DFT results

## tetragonal MgBeSn2P4 (space group I-4), In_Mg defect, substituted fraction x = 1/4
PET-MAD-S 1.6 (machine-learned potential) results
substitutional energy: 0.7 eV

## rhombohedral Sr2PAt (space group R-3m), neutral At_Sr defect, 28 atoms/cell
HSE06 results
remark: doubtful
theoretical maximum bandgap in the neighbourhood of the Fermi energy: 0.852 eV
theoretical energy gap between occupied and unoccupied states: 0.852 eV

## Sc4SbTe3 (space group Cmmm), Bi substituting for Sb, 1 in 4
vdW-DF-C09 results
remark: doubtful: it includes the strain energy of another functional's geometry
substitutional energy: 0.7 eV

## Sr2HgAsSb (space group Cmc21), (100) surface, 9.2 Å film
r2SCAN+D3(BJ) results
surface formation energy: 0.8 J m⁻²

## monoclinic CaMg2Co9 (space group C2/m), Ag_Mg defect, substituted fraction x = 1/6
r2SCAN results
substitutional energy: 0.7 eV

## In6TeS2Se3 (space group Cm)
PET-OMAD-S+D3(BJ) (machine-learned potential) results
Hill shear modulus: 15.40 GPa
isotropic Young's modulus in the Voigt–Reuss–Hill (VRH) scheme: 40.04 GPa
νH: 0.300

## orthorhombic Mg3Pt4Cd (space group Fmmm)
PBEsol results
cell volume per atom: 16 A^3/atom

## tetragonal Mg8Bi (110) surface (space group I4/mmm), 13.7 Å thin film
optB86b-vdW results
work function: 3.9 eV